Compound	Symmetry	Case	Method	Remark	Result
amorphous phase of CaMgSi₂O₆	-	one triplet O2 molecule, at one cell's lowest site, centred 2.03 Å from the nearest atom of the undisturbed glass, closest contact O to O 2.62 Å, at rest	r2SCAN+rVV10	a learned potential made the glass; bonds of the glass change; the search can miss sites where the gas takes an electron or reacts	ω_harm of the guest (highest mode, fixed host) 1580 cm-1; 2nd highest harmonic eigenfrequency of the guest with the glass immobilised 210 cm-1; 3rd highest harmonic normal-mode frequency of the gas species with the glass network fixed 180 cm-1; 4th highest guest harmonic frequency in the frozen-host approximation 170 cm-1; 5th highest guest harmonic frequency in the frozen-host approximation 160 cm-1; 6th highest guest harmonic frequency in the frozen-host approximation 70 cm-1
ferroelectric orthorhombic hafnium dioxide	-	N atom occupying an O lattice site (N_{O}), on the O site with 3 Hf neighbours at a mean 2.10 Å, net spin 1 μB at charge +2 and 0 μB at charge +1, in a metastable form at charge +2	r2SCAN	such barriers missed their lab check, and real ones can be far lower	classical barrier for electron capture at charge state +2 (configuration-coordinate diagram) 1.95 eV
reaction H₂O* → OH* + H* on Ir(211) precovered with 1.6 hfac per nm²	-	1.82 nm² cell, hfac: hexafluoroacetylacetonate	harmonic transition-state theory on RPBE//rev-vdW-DF2	-	log10(k1/s⁻¹), forward step, T = 200 °C 7.2; log10(k1/s⁻¹), forward step, T = 300 °C 8.3; log10(k1/s⁻¹), forward step, T = 400 °C 9.1; lg(k_rev/s⁻¹) at 300 °C, site-normalised, unit coverages 2.5
amorphous indium gallium zinc oxide with an atomic ratio of In:Ga:Zn = 2:3:1	-	O atom (bonded to 1 In and 2 Ga; 2.82 Å from the defect) at an O vacancy with one H 4.2 Å away (charge -1; as H on metal; the missing O was bonded to 2 In and 2 Ga; the metals nearest to the vacant site are In at 1.6 Å, Zn at 1.8 Å, Ga at 1.9 Å, Ga at 3.1 Å and Ga at 3.6 Å)	r2SCAN	such values missed their lab check; a learned potential made the glass; it may ionize in a larger cell; metals trap two of the electrons, and in HSE06 such forms are almost never as stable as charge +1	¹⁷O C_Q 4.92 MHz; asymmetry ηQ of the quadrupole coupling tensor 0.38
bare W(110) substrate	-	ordered monolayer of the carboxylic acid C7HF5O2 (R-COOH → RCOO* + ½ H2, R = pentafluorophenyl), 4.04 molecules per nm², 2 per cell	rev-vdW-DF2	this kind of calculation missed its lab check; such tilts were far too large	average chain tilt angle with respect to the surface normal 5.5 °
amorphous SiO₂ with an OH coverage of 4.1 nm⁻²	-	etch step (*O)3Si(OH) + HF(g) + HF(g) → (*O)2SiF(OH) + *OH + HF(g) (HF breaking the Si-O back bond, with a second HF as the proton's relay), at a site where one Si atom starts bonded to O at 1.59, O at 1.61, O at 1.64, O at 1.65 Å, 1.45 nm² cell	ωB97M-V//r2SCAN+rVV10 with a CCSD(T) cluster correction	not checked against measurements; one patch of a glass that a learned potential made; one site of one small amorphous model; the surface is metastable, as it has a lower form	joint adsorption energy of both molecules prior to reaction, with negative values for bound states -1.24 eV
the aqueous reaction HCl + GeH(OH)(SiH3)2 → H2O + GeHCl(SiH3)2	-	undissociated molecules at 1 mol/L in pure water, no explicit solvent	ωB97M-V/C-PCM//B3LYP-D4	checked against only a few measurements	G(products) − G(reactants) at 25 °C -54.6 kJ mol⁻¹
ordered Mg₀.₂₅Zn₀.₇₅Se	P4̄3m	Cd atom occupying a Zn lattice site (Cd_{Zn}), an ordered alloy	DD-RSH-CAM	-	only stable charge state 0.00 e
OsAl	Pm3̄m	freestanding [111]-oriented nanowire, 0.45 nm in diameter,, 6 atoms per repeat, as Al3Os3	PBEsol on rescaled r2SCAN geometries	not checked against measurements	energy ΔE above the bulk crystalline phase (T = 0 K) 2.051 eV/atom; excess energy normalized by the nominal surface area at 0 K 2.72 J/m^2
HfZrO4	Pc	Y on Hf's site, polar orthorhombic phase, Hf and Zr in alternate (001) planes, charge +1, spin 1, about C1 symmetry, nucleus: O with 2 Hf at 2.06 to 2.12 Å and 1 Zr at 2.19 Å, 2.72 Å from the atom with the most spin	r2SCAN on HSE06 geometries	a lower, rearranged state exists; the defect's images may have set the spin's place; in a test radical the isotropic part was over 25% off the all-electron value	isotropic hyperfine parameter a for ¹⁷O -4.23 MHz; anisotropic ¹⁷O hyperfine coupling constant b (A∥ = a + 2b) -4.52 MHz
MgZnSe2	P-4m2	interstitial Ni, an ordered alloy	r2SCAN+rVV10 with HSE06 band edges	a lower state may be missing; less sure for a partly filled d or f shell; the host's gap may be too narrow	(2+/+) defect level above the top of the valence band 0.59 eV; (2+/+) defect level below the bottom of the conduction band 2.35 eV; (+/0) defect level above the top of the valence band 1.71 eV; (+/0) defect level below the bottom of the conduction band 1.23 eV
hexagonal La2O3	P-3m1	Zr on La's site next to a vacancy of O, charge 0, spin 1/2, on the O site with 4 La at a mean 2.39 Å, about Cs symmetry, nucleus: La with 6 O at 2.37 to 2.78 Å, 3.51 Å from the atom with the most spin, mean of 2 alike	DD-PBE0 on HSE06 geometries	hardly checked against measurements for such a metal; this charge is never the stable one; the orbital term is left out, and may be large; the isotropic part lacks core polarization	A_iso(¹³⁹La) 27.5 MHz; lanthanum-139 axial hyperfine parameter b (with A∥ = a + 2b) -5.34 MHz
gaseous ZnPh2	-	name: diphenylzinc	binary-encounter-Bethe (BEB) theory on Hartree-Fock orbitals with an ωB97M-V threshold	this method missed its lab check	peak electron-impact TICS 27.9 Å²
β-Si3N4(0001) with 6.0 F and 6.0 NH per nm²	-	etch step (*N)SiF3 + COF2(g) → *N(COF) + SiF4(g) (COF2 breaking the last Si-N back bond; once the site has reacted with 2 HF), 1.50 nm² cell	RPBE//r2SCAN+rVV10	not checked against measurements; a better way to the gas may need less	desorption energy E_des of the volatile product -0.17 eV
zirconium oxide	P2₁/c	baddeleyite structure, axes a < b < c, β = 99°, in tension along [001], other stresses relaxed	r2SCAN	-	true stress σ at a tensile strain of 8.1% 15.7 GPa
ordered Mg₀.₇₅Cd₀.₂₅Te	P4̄3m	interstitial Si (Siᵢ), an ordered alloy, with the pure elements as reservoirs	HSE06	a lower state may be missing; not checked against measurements	formation energy with the Fermi level at midgap 3.36 eV; most stable charge state with the Fermi level at midgap 1 e; formation energy at the VBM for charge state +2 0.71 eV; formation energy at the VBM for charge state +1 1.98 eV; formation energy at the VBM for charge state 0 3.41 eV; formation energy at the VBM for charge state -1 5.88 eV
a bilayer of GaSe-type In2SSe (S-In-In-Se from the bottom) on GaSe-type In2SSe (Se-In-In-S from the bottom) in AbbA CbbC stacking	-	sites lettered from the bottom, anions in capitals	HSE06-D3(BJ) on r2SCAN+rVV10 geometries	not checked against measurements; sensitive to the layer spacing, which this method didn't relax	ΔE relative to AbbA BaaB stacking -1.38 meV per unit cell
C	Fd-3m	Ni on C's site, charge -1, spin 3/2, about Td symmetry, nucleus: C with 4 C at 1.54 to 1.55 Å, 2.95 Å from the atom with the most spin, mean of 12 alike	r2SCAN on HSE06 geometries	in a test radical the isotropic part was over 25% off the all-electron value	¹³C Fermi contact term a 2.84 MHz; anisotropic ¹³C HFC A_aniso (A∥ = A_iso + 2A_aniso) 0.41 MHz
shorted FeCAP made of (001)-oriented Pca21 HfO₂ and W(110) electrodes	-	8 cation planes thick, bcc W strained to fit the film, abrupt single-domain model, polarization counted from cubic fluorite, with 1/2 O added for each outermost cation at its top interface, polarized toward the top interface, planes counted from the interface that the polarization points away from	r2SCAN+rVV10	not checked against measurements	out-of-plane polar cation–anion displacement in cation layer 2 0.28 Å; out-of-plane polar cation–anion displacement in cation layer 3 0.30 Å; out-of-plane polar cation–anion displacement in cation layer 4 0.30 Å; out-of-plane polar cation–anion displacement in cation layer 5 0.30 Å; out-of-plane polar cation–anion displacement in cation layer 6 0.30 Å; out-of-plane polar cation–anion displacement in cation layer 7 0.30 Å
zirconium(IV) silicate	I4₁/amd	Al–H defect pair (Al_{Si}–Hᵢ), charge +1, spin 1/2, about C1 symmetry, nucleus: Zr with 8 O at 2.06 to 2.32 Å, 2.23 Å from the atom with the most spin	PBEsol on HSE06 geometries	the isotropic part lacks core polarization	Zr-91 spin-dipolar hyperfine constant A_dip (A∥ = A_iso + 2A_dip) 0.28 MHz
normal spinel magnesium aluminium oxide	-	interstitial Mn (Mnᵢ)	DD-RSH-CAM	a lower state may be missing; less sure for a partly filled d or f shell; the host's gap may be too wide; this method missed its lab check	(+/-) defect level above the top of the valence band 8.59 eV; (+/-) defect level below the bottom of the conduction band 0.65 eV
a-InZnO (In:Zn = 1:5)	-	Zn atom (bonded to 4 O at 1.89 to 2.04 Å), defect-free, quenched sample 4	LAK on r2SCAN geometries	such values missed their lab check; a learned potential made the glass; the sign means little, as η is near 1	⁶⁷Zn quadrupolar coupling constant C_Q 26.4 MHz
ordered AlSb₀.₅As₀.₅	P4̄m2	Cr atom occupying an Al lattice site (Cr_{Al}), an ordered alloy	HSE06	-	shortest Cr–As separation, defect charge 0 2.48 Å; chromium displacement from the lattice site in the 0 charge state 0.29 Å; shortest Cr–As separation, defect charge -1 2.55 Å; chromium displacement from the lattice site in the -1 charge state 0.15 Å
gas-phase adduct of Mo(OH)₂F₄ with H₂O preceding protonolysis to Mo(OH)₃F₃ and HF	-	singlet	ωB97M-V//ωB97X-D3(BJ)	not checked against measurements	ΔH_298 with respect to the isolated reactants -46.1 kJ mol⁻¹